DFT results

the study of doping limits (r²SCAN+rVV10, against HSE06's band edges) predicts that rhombohedral Sb2Te3 (space group R-3m, rhombohedral) has a depth of the n-type pinning level below the bottom of the conduction band of 0.207 eV and a p-type doping limit above the VBM of -0.54 eV.

the study of doping limits (r²SCAN+rVV10, against HSE06's band edges) predicts that orthorhombic Ca5Sb2Te2 (space group Cmce, orthorhombic) has a depth of the n-type pinning level below the bottom of the conduction band of 0.69 eV, a p-type doping limit above the VBM of -0.44 eV and a minimum of the electron and hole doping limits of -0.44 eV.

the study of doping limits (r²SCAN, against HSE06's band edges) gives tetragonal Sc2SrBa2O6 (space group I4/mmm, tetragonal) a depth of the n-type pinning level below the bottom of the conduction band of -0.02 eV and a p-type doping limit above the VBM of 0.29 eV.

the study of doping limits (r²SCAN, against HSE06's band edges) predicts that beta-Ge3N4 has a depth of the n-type pinning level below the bottom of the conduction band of -0.47 eV and a p-type doping limit above the VBM of 0.34 eV.

the study of doping limits (r²SCAN, against HSE06's band edges) predicts that monoclinic Ca3NBr3 (space group P21/m, monoclinic) has a depth of the n-type pinning level below the bottom of the conduction band of -0.08 eV and a p-type doping limit above the VBM of 1.83 eV.

the study of doping limits (r²SCAN+rVV10, against HSE06's band edges) gives rhombohedral Al4HgP4Se (space group R3m, rhombohedral) a depth of the n-type pinning level below the bottom of the conduction band of 0.50 eV and a p-type doping limit above the VBM of 1.01 eV.

the study of doping limits (r²SCAN, against HSE06's band edges) predicts that tetragonal AlZn2CuSe4 (space group I-42m, tetragonal) has a depth of the n-type pinning level below the bottom of the conduction band of 0.88 eV, a p-type doping limit above the VBM of 0.30 eV and a minimum of the electron and hole doping limits of 0.30 eV.

the study of doping limits (r²SCAN+rVV10, against HSE06's band edges) gives rhombohedral Sr3B2O6 (space group R-3c, rhombohedral) a depth of the n-type pinning level below the bottom of the conduction band of 0.77 eV, a p-type doping limit above the VBM of 0.42 eV and a minimum of the electron and hole doping limits of 0.42 eV.

the study of doping limits (r²SCAN+rVV10, against HSE06's band edges) gives tetragonal In2CuAgTe4 (space group I-42m, tetragonal) a depth of the n-type pinning level below the bottom of the conduction band of 0.06 eV and a p-type doping limit above the VBM of -0.20 eV.

the study of doping limits (r²SCAN, against HSE06's band edges) gives cubic SnTe a depth of the n-type pinning level below the bottom of the conduction band of 0.38 eV.

the study of doping limits (r²SCAN+rVV10, against HSE06's band edges) predicts that rhombohedral Mg4Se3S (space group R3m, rhombohedral) has a depth of the n-type pinning level below the bottom of the conduction band of -0.66 eV, a p-type doping limit above the VBM of 0.36 eV and a minimum of the electron and hole doping limits of -0.66 eV.

the study of doping limits (r²SCAN+rVV10, against HSE06's band edges) predicts that chalcopyrite GaAgTe2 has a depth of the n-type pinning level below the bottom of the conduction band of 0.525 eV and a p-type doping limit above the VBM of -0.29 eV.

the study of doping limits (r²SCAN, against HSE06's band edges) gives tetragonal Cd2OSe (space group I-42d, tetragonal) a depth of the n-type pinning level below the bottom of the conduction band of -1.77 eV and a p-type doping limit above the VBM of 0.23 eV.

the study of doping limits (r²SCAN, against HSE06's band edges) predicts that trigonal MgY6Si2S14 (space group P3, trigonal) has a depth of the n-type pinning level below the bottom of the conduction band of 0.84 eV and a p-type doping limit above the VBM of 0.85 eV.

the study of doping limits (r²SCAN, against HSE06's band edges) gives hexagonal SnKAs (space group P63mc, hexagonal) a depth of the n-type pinning level below the bottom of the conduction band of -0.38 eV and a p-type doping limit above the VBM of -0.95 eV.

the study of doping limits (r²SCAN+rVV10, against HSE06's band edges) gives rhombohedral SmKTe2 (space group R-3m, rhombohedral) a depth of the n-type pinning level below the bottom of the conduction band of -0.62 eV and a p-type doping limit above the VBM of -0.16 eV.

the study of doping limits (r²SCAN+rVV10, against HSE06's band edges) gives kesterite SnZnCuAgS4 a depth of the n-type pinning level below the bottom of the conduction band of 0.36 eV and a p-type doping limit above the VBM of 0.41 eV.

the study of doping limits (r²SCAN, against HSE06's band edges) predicts that zircon-type ScVO4 (space group I41/amd) has a depth of the n-type pinning level below the bottom of the conduction band of -0.28 eV.

the study of doping limits (r²SCAN+rVV10, against HSE06's band edges) predicts that trigonal CdHg4S5 (space group P3m1, trigonal) has a depth of the n-type pinning level below the bottom of the conduction band of -0.77 eV, a p-type doping limit above the VBM of 0.09 eV and a minimum of the electron and hole doping limits of -0.77 eV.

the study of doping limits (r²SCAN, against HSE06's band edges) gives rhombohedral Zr5Sc2O13 (space group R3, rhombohedral) a depth of the n-type pinning level below the bottom of the conduction band of 0.91 eV and a p-type doping limit above the VBM of 2.33 eV.

the study of doping limits (r²SCAN+rVV10, against HSE06's band edges) gives BiSc3S6 (space group P21/m) a depth of the n-type pinning level below the bottom of the conduction band of 0.77 eV and a p-type doping limit above the VBM of 0.33 eV.

the study of doping limits (r²SCAN+rVV10, against HSE06's band edges) predicts that Mg2CdZnSe4 (space group I-42m) has a depth of the n-type pinning level below the bottom of the conduction band of -0.26 eV and a p-type doping limit above the VBM of 0.11 eV.

the study of doping limits (r²SCAN, against HSE06's band edges) predicts that orthorhombic NbLa3O7 (space group Cmcm, orthorhombic) has a depth of the n-type pinning level below the bottom of the conduction band of 0.08 eV and a p-type doping limit above the VBM of 1.47 eV.

the study of doping limits (r²SCAN, against HSE06's band edges) predicts that triclinic WBi14O24 (space group P1, triclinic) has a depth of the n-type pinning level below the bottom of the conduction band of 1.32 eV.

the study of doping limits (r²SCAN, against HSE06's band edges) predicts that triclinic CsGeTaS5 (space group P-1, triclinic) has a depth of the n-type pinning level below the bottom of the conduction band of -0.22 eV.

the study of doping limits (r²SCAN+rVV10, against HSE06's band edges) gives wurtzite-stannite ZnCu2GeS4 (space group Pmn21, orthorhombic) a depth of the n-type pinning level below the bottom of the conduction band of 0.95 eV and a p-type doping limit above the VBM of 0.16 eV.

the study of doping limits (r²SCAN, against HSE06's band edges) predicts that tetragonal CaRbSb (space group P4/nmm, tetragonal) has a depth of the n-type pinning level below the bottom of the conduction band of -0.533 eV and a p-type doping limit above the VBM of 0.22 eV.

the study of doping limits (r²SCAN+rVV10, against HSE06's band edges) predicts that tetragonal SnZnLi2Te4 (space group I-42m, tetragonal) has a depth of the n-type pinning level below the bottom of the conduction band of 0.24 eV and a p-type doping limit above the VBM of 0.56 eV.

the study of doping limits (r²SCAN, against HSE06's band edges) gives antifluorite Rb2Te (space group Fm-3m) a depth of the n-type pinning level below the bottom of the conduction band of -0.83 eV and a p-type doping limit above the VBM of 0.57 eV.

the study of doping limits (r²SCAN, against HSE06's band edges) gives tetragonal Ga2SiTe (space group I-42d, tetragonal) a depth of the n-type pinning level below the bottom of the conduction band of 0.49 eV, a p-type doping limit above the VBM of 0.06 eV and a minimum of the electron and hole doping limits of 0.06 eV.

the study of doping limits (r²SCAN, against HSE06's band edges) gives monoclinic Ti3PbO7 (space group P21/m, monoclinic) a depth of the n-type pinning level below the bottom of the conduction band of 0.49 eV and a p-type doping limit above the VBM of 0.81 eV.

the study of doping limits (r²SCAN, against HSE06's band edges) predicts that tetragonal Bi2O3 (space group P-421c, tetragonal) has a depth of the n-type pinning level below the bottom of the conduction band of 0.02 eV.